Simulation summary

compound  symmetry  system  functional  remark  result  measured
(010)-oriented Li3Tl2Br5 surface  C2/m  thickness t = 6.3 Å  r²SCAN  -  electron affinity 2.7 eV  -
Cu5Al2  R-3m  -  EAM (force field)  without LO-TO splitting  highest zone-center phonon frequency 297 cm-1  -
Cu2ZnSiSe2Te2  C2  As substituting for Te, 1 in 12  r²SCAN  -  lattice constant a 12.78 Å; lattice constant b 5.723 Å; lattice constant c 5.719 Å; mean distance from the doped site to its 4 nearest neighbours 2.361 Å; change in volume per atom -1.019 %  -
(001)-oriented BiTeS surface  C2/m  thickness t = 16.9 Å  PBEsol  -  ionization energy 4.4 eV  -
In3GaO6  R-3  Sn substituting for Ga (site 1 of 2), 1 in 4  LDA  doubtful: it includes the strain energy of another functional's geometry  substitution energy 1.3 eV  -
RbMn3Cr2S8  C2/m  -  r²SCAN  -  net magnetic moment 1.2 μB/atom  -
Pt5S4Se6  P-3m1  neutral S interstitial, 45-atom cell, from the pure elements  HSE06+D3(BJ)  doubtful: it includes the strain energy of another functional's geometry  formation energy 0.9 eV  -
ZrPt2S2Se4  Cm  sheet, 4 layers  r2SCAN+rVV10  doubtful  ionization energy 5.9 eV  -
(001)-oriented MgPd2 surface  Pnma  thickness t = 16.2 Å  PBEsol  -  computed band gap 0.0 eV  -
CrMnSe4  P2/m  -  rVV10  -  net magnetic moment 0.9 μB/atom  -
HfTaS3Se  Pm  -  rVV10  -  density of states within about 0.2 eV of the Fermi level 0.374 states/eV per atom; shear modulus (Hill average) 28.30 GPa; Young's modulus (Hill average) 69.45 GPa; Poisson's ratio (Hill average) 0.227  -
wolframite-type scandium tantalate  P2/c  Re_Ta center, 1/4 substitution  mTASK  -  net spin moment of the cell 2 μB  -
GaAlPAs  P3m1  (11-20) surface, 3.9 Å film  HSE06  -  computed smallest direct gap 2.848 eV  -
(110)-oriented AgAuPdSn surface  F-43m  thickness t = 18.4 Å  r2SCAN+rVV10  -  work function 4.6 eV  -
CuAl8  I4/mmm  -  PBEsol  -  elastic constant C33 150.6 GPa; elastic constant C44 48.24 GPa; Poisson's ratio (Hill average) 0.279; longitudinal speed of sound in a polycrystal 6.786 km/s; transverse speed of sound in a polycrystal 3.755 km/s; elastic Debye temperature 499.5 K  -
Y3IrPdAgIn3  P3  Sn_In center, 1/9 substitution  HSE06  -  substitution energy -0.3 eV  -
(010)-oriented CsRbHOCl surface  Cm  thickness t = 10.8 Å  HSEsol  -  computed smallest direct gap 3.250 eV  -
titanium sesquisulfide  P-31c  neutral Ti_i center, 40-atom simulation cell, Ti-rich chemical potentials  r2SCAN+D3(BJ)  -  formation energy -1.5 eV  -
Hf3Si2  P4/mbm  neutral V_Hf center (6-fold site), 30-atom simulation cell, Hf-rich chemical potentials  optB88-vdW  doubtful: it includes the strain energy of another functional's geometry  formation energy 3.8 eV  -
L21 MnIr2Ga  -  Cu_Mn center, 1/8 substitution  MACE-MPA-0 (machine-learned potential)  -  substitution energy 0.7 eV  -
Zn4Se2TeS  Pm  -  r²SCAN  -  volume 23 Å³/atom  -
Ca2CrNbO6  P21/c  neutral Cr vacancy, 40-atom cell  r²SCAN  not the ground state  computed gap between filled and empty levels 0.420 eV  -
NaZr2AsTe2  R-3m  Hf_Zr center, 1/8 substitution  MS0  -  density of states within about 0.4 eV of the Fermi level 0.286 states/eV per atom  -
YSc2Zn  P4/mmm  neutral Y_Zn center, 32 atoms per supercell  PBEsol  -  density of states within about 0.4 eV of the Fermi level 1.304 states/eV per atom  -
orthorhombic calcium zirconium oxide  Pnma  -  HSE06  -  lattice constant a 5.757 Å; lattice constant b 8.004 Å; lattice constant c 5.576 Å; density 4.635 g/cm³; mean distance to the nearest neighbour 2.139 Å; shortest distance between two atoms 2.089 Å  a = 4.02 Å (perovskite, pseudocubic cell, on the paper's own axes), density = 4.621 g/cm³ (perovskite type, X-ray cell volume)
(110)-oriented ZrCd surface  P4/nmm  thickness t = 8.7 Å  LDA  doubtful: it includes the strain energy of another functional's geometry  surface energy 1.5 J/m2  -
Zr3InB  Pm-3m  neutral V_Zr center, 35-atom supercell, elemental reference states  HSE06  doubtful: it includes the strain energy of another functional's geometry  formation energy 3.7 eV  -
(010)-oriented Sn5BiSe6 surface  C2/m  thickness t = 18.6 Å  vdW-DF-C09  -  density of states within about 0.2 eV of the Fermi level 0.280 states/eV per atom  -
Ti8C3N2  C2/m  -  r²SCAN  -  density of states within about 0.4 eV of the Fermi level 0.462 states/eV per atom  -
Mg8PdAu2  Immm  -  PET-OMat-S (machine-learned potential)  -  volume 19 Å³/atom  -
VRuGa  I4mm  -  PBEsol  -  density of states within about 0.2 eV of the Fermi level 0.509 states/eV per atom; mean Fermi velocity 3.282 10⁵ m/s; shear modulus (Hill average) 97.20 GPa; Young's modulus (Hill average) 253.3 GPa; elastic constant C11 329.3 GPa; elastic constant C12 149.8 GPa  -
Rb4NaAgLi2Te4  I-42m  -  r²SCAN  -  formation energy -1.1 eV/atom  -